Calculated properties

At the DFT (r2SCAN) level, tetragonal Sr$_{2}$SeH$_{2}$ [I4/mmm, No. 139] shows an electron effective mass of 0.45 electron masses.
At the DFT (r2SCAN) level, rhombohedral Mo$_{2}$TiTe$_{6}$ [R-3, No. 148] (at the lattice parameters of Hf$_{2}$TiTe$_{6}$) shows a magnetic moment of 0.5 μB per atom.